Relaxed structures from a DFT study of Ni on Ga's site at the P core of the 30° Shockley partial in GaP (F-43m)

They can include metastable forms and reference structures, such as a clean host or a free molecule. Learned potentials proposed many of the starting structures, and made any amorphous part.

The defect in the dipole's cell (Ga287NiP288, charge -1, net moment 2 μB), relaxed in r2SCAN:
576
Lattice="20.6184 -18.908 0.9328 19.5518 18.908 -0.8187 0 0 15.4207" pbc="T T T"
P 12.014 9.043 -0.343
Ga 27.62 9.839 -0.276
P 16.532 5.897 -0.174
Ga 25.44 6.676 -0.196
P 18.741 9.035 -0.155
P 25.411 9.033 -0.199
Ga 14.258 9.823 -0.223
P 14.287 12.189 -0.197
P 21.068 2.742 -0.067
Ga 16.592 3.539 -0.111
Ga 23.285 3.531 -0.091
P 23.222 5.889 -0.144
Ga 18.763 6.676 -0.143
Ga 20.969 9.82 -0.149
P 20.974 12.179 -0.114
Ga 16.53 12.971 -0.124
Ga 23.196 12.972 -0.14
P 23.226 15.327 -0.067
Ga 14.619 0.397 0.047
Ga 21.177 0.384 0.044
P 16.595 15.331 -0.04
Ga 18.839 16.134 -0.014
P 12.468 -0.44 0.126
Ga 25.827 -2.748 0.23
Ga 12.484 -2.802 0.268
P 28.168 -6.675 0.39
Ga 10.311 -6.042 0.449
P 30.426 -3.45 0.389
Ga 30.408 -5.838 0.482
P 10.337 -3.729 0.45
P 8.068 -6.73 0.572
Ga 5.875 -2.741 0.691
Ga 32.695 -2.702 0.828
P 6.006 -0.391 0.924
Ga 3.839 0.399 0.961
P 39.648 -0.407 1.066
Ga 37.446 0.395 1.121
P 32.87 -0.356 1.23
P 4.074 2.759 1.169
Ga 6.363 3.473 1.28
P 6.393 5.864 1.337
Ga 33.165 3.604 1.442
P 33.2 5.954 1.477
Ga 8.634 6.647 1.507
P 9.148 -0.535 1.558
P 10.976 2.692 1.631
P 30.953 2.887 1.609
Ga 28.758 6.734 1.61
P 28.742 9.079 1.631
Ga 10.891 9.854 1.56
Ga 13.196 3.526 1.733
P 13.158 5.89 1.658
P 26.559 5.903 1.723
Ga 15.395 6.676 1.739
P 15.385 9.039 1.718
Ga 24.301 9.82 1.737
P 17.721 2.747 1.84
P 24.405 2.747 1.839
Ga 19.945 3.53 1.85
Ga 26.614 3.541 1.776
P 19.884 5.889 1.793
Ga 22.107 6.674 1.784
P 22.081 9.032 1.774
Ga 17.621 9.821 1.77
P 17.638 12.183 1.805
P 24.299 12.175 1.768
Ga 19.87 12.972 1.823
P 28.887 -0.392 1.882
Ga 24.534 0.388 1.936
P 19.923 15.332 1.905
Ga 22.152 16.138 1.889
P 15.645 -0.398 2.029
P 22.321 -0.404 1.972
Ga 11.266 0.356 1.968
Ga 17.855 0.392 1.989
P 18.014 -16.143 2.123
Ga 20.241 -15.349 2.094
P 20.232 -3.544 2.106
Ga 15.771 -2.757 2.129
Ga 22.456 -2.762 2.109
P 20.299 -12.986 2.167
Ga 15.865 -12.182 2.222
Ga 22.534 -12.204 2.181
P 15.868 -9.825 2.244
P 22.552 -9.839 2.205
Ga 24.789 -9.06 2.25
Ga 18.089 -9.045 2.203
P 18.066 -6.686 2.186
P 24.779 -6.694 2.221
Ga 20.29 -5.904 2.172
P 13.567 -3.557 2.215
P 26.973 -3.538 2.199
Ga 29.205 -2.711 2.24
Ga 30.941 0.628 2.241
Ga 13.608 -5.915 2.259
Ga 27.015 -5.901 2.29
Ga 9.171 -2.821 2.283
P 29.279 -9.874 2.394
Ga 11.417 -9.067 2.37
P 11.401 -6.718 2.395
P 31.533 -6.67 2.444
Ga 6.959 -5.937 2.513
P 6.972 -3.594 2.565
Ga 33.785 -5.913 2.653
P 33.84 -3.55 2.736
Ni 7.331 0.271 2.695
Ga 36.107 -2.778 2.828
P 2.743 -0.405 2.872
Ga 0.549 0.401 2.921
P 36.34 -0.418 3.03
Ga 34.148 0.362 3.127
P 7.485 2.559 3.169
P 34.249 2.754 3.326
Ga 32.097 6.724 3.424
Ga 9.714 3.405 3.472
Ga 29.886 3.697 3.548
P 9.766 5.813 3.46
P 29.858 6.021 3.539
P 12.011 9.036 3.513
Ga 11.999 6.651 3.56
Ga 14.253 9.824 3.633
Ga 27.632 9.843 3.577
P 14.344 2.742 3.701
P 27.727 2.758 3.697
Ga 16.58 3.528 3.748
P 16.526 5.889 3.682
P 23.229 5.892 3.709
Ga 18.759 6.672 3.713
Ga 25.446 6.686 3.656
P 18.741 9.034 3.699
P 25.417 9.043 3.654
Ga 20.97 9.823 3.706
P 14.277 12.193 3.661
P 20.984 12.185 3.739
Ga 16.521 12.97 3.735
Ga 23.21 12.985 3.71
Ga 27.801 0.374 3.826
P 21.073 2.744 3.786
Ga 23.288 3.532 3.761
P 16.577 15.332 3.825
P 23.269 15.347 3.783
Ga 18.818 16.132 3.845
P 19.001 -0.402 3.908
P 25.605 -0.406 3.903
Ga 14.456 0.391 3.922
Ga 21.207 0.387 3.89
P 21.338 -16.139 4.016
Ga 23.584 -15.352 4.03
Ga 19.111 -2.759 4.024
P 12.214 -0.415 4.021
Ga 16.906 -15.35 4.067
P 16.963 -12.984 4.134
P 23.646 -12.986 4.11
Ga 19.187 -12.198 4.102
P 19.2 -9.834 4.128
Ga 21.429 -9.052 4.128
P 21.411 -6.69 4.108
Ga 16.951 -5.905 4.114
Ga 23.644 -5.911 4.133
P 23.587 -3.551 4.06
P 16.898 -3.548 4.052
Ga 12.428 -2.766 4.129
Ga 25.817 -2.757 4.093
Ga 25.894 -12.214 4.174
P 25.918 -9.841 4.19
Ga 14.758 -9.049 4.183
P 14.736 -6.695 4.171
P 28.172 -6.67 4.243
P 30.441 -3.446 4.239
P 12.545 -9.841 4.265
Ga 28.16 -9.051 4.294
Ga 10.254 -5.881 4.305
Ga 30.413 -5.835 4.334
P 10.207 -3.49 4.303
P 8.06 -6.713 4.424
Ga 5.94 -2.715 4.53
P 6.188 -0.348 4.575
Ga 32.732 -2.733 4.67
Ga 31.01 0.625 4.723
Ga 3.957 0.394 4.77
P 39.583 -0.407 4.935
Ga 37.384 0.397 5.004
P 4.094 2.763 5.014
Ga 6.374 3.509 5.032
P 33.06 -0.412 5.074
P 6.395 5.885 5.17
Ga 33.186 3.609 5.277
P 33.208 5.957 5.332
Ga 8.639 6.653 5.344
P 30.989 2.871 5.425
Ga 10.892 9.858 5.413
P 10.933 2.672 5.498
P 13.146 5.872 5.517
Ga 28.754 6.74 5.49
P 28.741 9.084 5.493
Ga 13.178 3.501 5.595
Ga 26.606 3.545 5.612
P 19.885 5.888 5.646
P 26.555 5.907 5.578
Ga 15.387 6.666 5.593
Ga 22.109 6.672 5.636
P 15.381 9.031 5.57
P 22.079 9.03 5.628
Ga 17.619 9.816 5.623
Ga 24.3 9.814 5.592
P 24.29 12.169 5.626
P 29.065 -0.341 5.728
P 17.726 2.747 5.691
P 24.398 2.747 5.695
Ga 19.948 3.53 5.702
P 17.64 12.178 5.656
Ga 19.871 12.971 5.673
P 19.927 15.332 5.749
Ga 22.155 16.142 5.723
P 15.663 -0.404 5.821
P 22.3 -0.407 5.843
Ga 17.868 0.391 5.808
Ga 24.503 0.387 5.817
P 17.999 -16.141 5.982
Ga 20.228 -15.345 5.95
P 20.294 -12.982 6.023
Ga 22.528 -12.195 6.034
P 18.065 -6.685 6.046
Ga 20.289 -5.905 6.03
P 13.571 -3.565 6.034
P 20.229 -3.546 5.966
Ga 15.774 -2.762 5.967
Ga 22.452 -2.764 5.968
Ga 11.158 0.365 6.031
Ga 15.87 -12.179 6.076
P 15.869 -9.823 6.103
P 22.552 -9.832 6.06
Ga 24.791 -9.052 6.105
Ga 18.09 -9.044 6.061
P 24.786 -6.685 6.076
Ga 13.613 -5.922 6.098
Ga 27.025 -5.888 6.144
P 26.995 -3.52 6.051
Ga 29.234 -2.679 6.087
P 29.281 -9.87 6.245
Ga 11.417 -9.071 6.19
P 11.403 -6.722 6.18
P 31.53 -6.667 6.3
Ga 6.949 -5.951 6.372
P 6.943 -3.604 6.443
Ga 9.154 -2.875 6.362
Ga 33.781 -5.91 6.518
P 33.827 -3.545 6.615
Ga 36.089 -2.766 6.695
P 2.757 -0.397 6.662
Ga 0.56 0.403 6.733
Ga 7.046 0.402 6.657
P 36.27 -0.402 6.928
Ga 34.06 0.421 7.049
P 7.455 2.732 7.021
P 9.137 -0.586 7.052
P 34.237 2.786 7.193
Ga 9.744 3.453 7.344
P 9.763 5.842 7.316
Ga 32.089 6.729 7.277
Ga 29.893 3.594 7.383
P 29.873 5.952 7.385
Ga 12.003 6.662 7.416
P 12.014 9.043 7.367
Ga 27.62 9.837 7.432
P 27.709 2.774 7.542
P 16.531 5.895 7.535
Ga 25.44 6.675 7.514
P 25.411 9.032 7.509
Ga 14.258 9.822 7.487
P 14.286 12.189 7.513
Ga 27.879 0.42 7.62
P 14.369 2.741 7.553
P 21.068 2.742 7.643
Ga 16.592 3.538 7.598
Ga 23.285 3.53 7.618
P 23.222 5.889 7.566
Ga 18.763 6.674 7.567
P 18.739 9.033 7.555
Ga 20.967 9.817 7.56
P 20.97 12.176 7.595
Ga 16.529 12.97 7.586
Ga 23.191 12.965 7.567
P 23.213 15.322 7.639
P 25.665 -0.394 7.73
P 16.593 15.331 7.67
Ga 18.836 16.134 7.695
P 12.463 -0.443 7.837
P 18.962 -0.4 7.769
Ga 14.618 0.395 7.756
Ga 21.177 0.383 7.753
P 21.341 -16.138 7.862
Ga 16.905 -15.345 7.929
Ga 23.585 -15.345 7.868
P 16.882 -3.543 7.909
P 23.597 -3.545 7.912
Ga 19.099 -2.758 7.88
Ga 25.827 -2.748 7.94
P 16.963 -12.981 7.992
P 23.644 -12.983 7.959
Ga 19.187 -12.196 7.96
Ga 25.893 -12.218 8.02
P 19.203 -9.833 7.984
P 25.918 -9.844 8.044
Ga 21.432 -9.05 7.985
Ga 14.748 -9.048 8.038
P 14.722 -6.69 8.028
P 21.416 -6.688 7.963
Ga 16.941 -5.903 7.97
Ga 23.649 -5.906 7.987
Ga 12.488 -2.807 7.979
P 12.526 -9.822 8.118
Ga 28.16 -9.054 8.147
P 28.169 -6.673 8.099
P 30.427 -3.45 8.099
Ga 10.314 -6.053 8.154
Ga 30.408 -5.837 8.191
P 10.342 -3.74 8.153
P 8.066 -6.73 8.275
Ga 5.865 -2.782 8.395
Ga 32.696 -2.702 8.538
P 5.905 -0.408 8.539
Ga 3.756 0.421 8.648
P 39.639 -0.406 8.778
Ga 37.439 0.395 8.833
P 32.871 -0.355 8.942
P 4.059 2.772 8.873
Ga 6.333 3.536 8.935
P 6.384 5.901 9.037
Ga 33.166 3.604 9.152
P 33.2 5.954 9.187
Ga 8.639 6.657 9.21
P 9.206 -0.6 9.317
P 10.983 2.695 9.334
P 30.953 2.887 9.319
Ga 28.758 6.733 9.32
P 28.742 9.079 9.339
Ga 10.893 9.857 9.269
Ga 13.208 3.527 9.442
P 13.16 5.891 9.368
P 26.559 5.903 9.433
Ga 15.397 6.676 9.449
P 15.385 9.039 9.428
Ga 24.301 9.815 9.447
P 17.722 2.747 9.549
P 24.405 2.747 9.55
Ga 26.614 3.54 9.486
P 19.883 5.888 9.503
Ga 22.107 6.672 9.494
P 22.079 9.03 9.484
Ga 17.621 9.821 9.48
P 17.637 12.182 9.515
P 24.295 12.171 9.476
Ga 19.869 12.97 9.534
P 28.888 -0.391 9.593
Ga 24.534 0.387 9.646
Ga 19.945 3.53 9.559
P 19.92 15.331 9.615
Ga 22.148 16.132 9.597
P 15.648 -0.4 9.736
P 22.321 -0.405 9.682
Ga 11.299 0.371 9.693
Ga 17.858 0.391 9.697
P 18.011 -16.143 9.834
Ga 20.236 -15.346 9.804
P 20.232 -3.545 9.816
Ga 15.775 -2.759 9.838
Ga 22.456 -2.762 9.82
P 20.297 -12.984 9.879
Ga 15.865 -12.183 9.933
Ga 22.531 -12.2 9.891
P 22.551 -9.836 9.916
Ga 18.089 -9.045 9.914
P 18.066 -6.686 9.896
P 24.779 -6.693 9.932
Ga 20.29 -5.904 9.882
P 13.571 -3.562 9.923
P 26.973 -3.537 9.909
Ga 29.206 -2.71 9.95
P 15.868 -9.826 9.954
Ga 24.788 -9.057 9.96
Ga 13.611 -5.921 9.968
Ga 27.015 -5.9 10
Ga 9.188 -2.887 10.007
Ga 30.942 0.628 9.952
P 29.279 -9.867 10.103
Ga 11.418 -9.073 10.077
P 11.404 -6.726 10.101
P 31.534 -6.668 10.154
Ga 6.958 -5.955 10.22
P 6.973 -3.606 10.269
Ga 7.207 0.388 10.347
Ga 33.786 -5.912 10.363
P 33.84 -3.549 10.447
Ga 36.107 -2.777 10.54
P 2.73 -0.408 10.582
Ga 0.536 0.401 10.635
P 36.341 -0.418 10.746
Ga 34.148 0.363 10.84
P 7.498 2.707 10.855
P 34.249 2.755 11.038
Ga 32.097 6.724 11.135
Ga 9.778 3.439 11.191
P 9.773 5.832 11.171
P 29.857 6.022 11.249
P 12.015 9.042 11.223
Ga 29.886 3.698 11.258
Ga 12.01 6.661 11.272
Ga 14.257 9.827 11.344
Ga 27.632 9.839 11.286
P 14.349 2.742 11.412
P 27.726 2.758 11.407
P 16.527 5.889 11.392
P 23.229 5.891 11.419
Ga 18.759 6.672 11.423
Ga 25.446 6.684 11.367
P 18.741 9.033 11.41
P 25.416 9.041 11.364
Ga 20.97 9.82 11.416
P 14.279 12.195 11.372
P 20.981 12.181 11.449
Ga 16.523 12.972 11.446
Ga 23.207 12.972 11.422
Ga 27.801 0.374 11.536
P 21.073 2.744 11.496
Ga 16.585 3.528 11.458
Ga 23.288 3.532 11.472
P 16.579 15.333 11.536
P 23.259 15.334 11.492
P 19.002 -0.402 11.618
P 25.604 -0.406 11.614
Ga 14.472 0.39 11.634
Ga 21.208 0.387 11.6
Ga 18.82 16.132 11.558
P 21.335 -16.139 11.726
Ga 23.578 -15.346 11.742
Ga 19.112 -2.76 11.734
P 12.235 -0.419 11.734
Ga 16.906 -15.349 11.779
P 16.963 -12.984 11.845
P 23.643 -12.983 11.823
Ga 19.187 -12.198 11.815
P 19.2 -9.834 11.84
Ga 21.429 -9.052 11.841
P 21.411 -6.69 11.82
Ga 16.952 -5.906 11.825
Ga 23.644 -5.912 11.845
P 23.587 -3.552 11.771
P 16.899 -3.548 11.763
Ga 12.438 -2.773 11.838
Ga 25.817 -2.757 11.803
Ga 25.888 -12.207 11.889
P 25.917 -9.837 11.902
Ga 14.758 -9.05 11.893
P 14.737 -6.696 11.882
P 30.441 -3.445 11.95
P 12.545 -9.841 11.976
Ga 28.161 -9.05 12.005
P 28.172 -6.669 11.954
Ga 10.261 -5.902 12.017
Ga 30.413 -5.835 12.044
P 10.224 -3.517 12.02
P 8.061 -6.717 12.135
Ga 5.939 -2.786 12.248
P 6.184 -0.423 12.348
Ga 32.732 -2.733 12.381
Ga 31.009 0.625 12.434
Ga 3.945 0.391 12.471
P 39.591 -0.408 12.656
Ga 37.389 0.397 12.72
P 4.094 2.756 12.72
P 33.059 -0.412 12.786
Ga 6.357 3.519 12.793
P 6.396 5.89 12.882
Ga 33.186 3.61 12.988
P 33.208 5.958 13.044
P 30.988 2.872 13.136
Ga 8.644 6.655 13.064
Ga 10.893 9.859 13.125
P 10.944 2.673 13.214
P 13.149 5.875 13.229
Ga 28.753 6.741 13.2
P 28.74 9.084 13.205
Ga 13.188 3.505 13.307
Ga 26.605 3.545 13.323
P 26.554 5.907 13.289
Ga 15.39 6.668 13.304
Ga 22.109 6.671 13.347
P 15.383 9.033 13.281
P 22.079 9.029 13.339
Ga 17.62 9.817 13.335
Ga 24.3 9.812 13.303
P 24.291 12.166 13.339
P 29.064 -0.341 13.438
P 17.727 2.747 13.402
P 24.398 2.747 13.406
Ga 19.949 3.53 13.413
P 19.885 5.889 13.357
P 17.642 12.179 13.367
Ga 19.874 12.971 13.386
Ga 22.163 16.138 13.442
P 15.67 -0.404 13.535
Ga 17.873 0.391 13.52
Ga 24.502 0.387 13.527
P 19.931 15.332 13.461
P 22.299 -0.407 13.553
P 18.001 -16.141 13.694
Ga 20.23 -15.347 13.666
P 20.295 -12.984 13.736
Ga 20.288 -5.905 13.741
P 13.573 -3.566 13.748
P 20.229 -3.546 13.678
Ga 15.775 -2.762 13.678
Ga 22.452 -2.763 13.679
Ga 11.17 0.358 13.732
Ga 15.87 -12.179 13.788
Ga 22.529 -12.197 13.751
P 15.869 -9.823 13.815
P 22.552 -9.833 13.772
Ga 24.792 -9.055 13.821
Ga 18.09 -9.044 13.772
P 18.065 -6.685 13.757
P 24.787 -6.688 13.789
Ga 13.614 -5.922 13.809
P 26.995 -3.52 13.762
Ga 29.234 -2.679 13.798
Ga 11.417 -9.072 13.904
P 11.404 -6.725 13.899
Ga 27.025 -5.889 13.855
P 29.281 -9.869 13.957
P 31.531 -6.667 14.011
Ga 6.952 -5.96 14.089
Ga 9.16 -2.885 14.064
Ga 33.782 -5.909 14.229
P 6.951 -3.619 14.168
P 33.828 -3.545 14.326
Ga 36.091 -2.766 14.407
P 2.796 -0.404 14.388
Ga 7.076 0.384 14.419
Ga 0.588 0.399 14.451
P 36.27 -0.402 14.639
P 9.169 -0.6 14.716
P 7.464 2.719 14.738
Ga 34.061 0.421 14.76
P 34.237 2.786 14.904
P 9.764 5.839 15.03
Ga 32.089 6.73 14.989
Ga 9.751 3.449 15.064
Ga 29.893 3.594 15.093
P 29.873 5.953 15.096
Ga 12.003 6.662 15.128
Ga 27.878 0.42 15.33
P 14.368 2.743 15.267
P 27.709 2.774 15.253
P 25.664 -0.394 15.44
P 18.962 -0.399 15.482
P 21.349 -16.142 15.574
Ga 23.595 -15.357 15.595
Ga 16.906 -15.346 15.641
P 16.882 -3.542 15.621
P 23.596 -3.545 15.623
Ga 19.098 -2.757 15.591
P 16.963 -12.981 15.702
P 23.65 -12.991 15.671
Ga 19.187 -12.197 15.671
Ga 25.901 -12.233 15.749
P 19.203 -9.833 15.695
Ga 21.432 -9.05 15.696
Ga 14.747 -9.046 15.75
P 14.721 -6.688 15.74
P 21.416 -6.688 15.674
Ga 16.94 -5.902 15.682
Ga 23.648 -5.906 15.699
P 25.92 -9.854 15.759
P 12.525 -9.822 15.832
Ga 28.16 -9.057 15.861
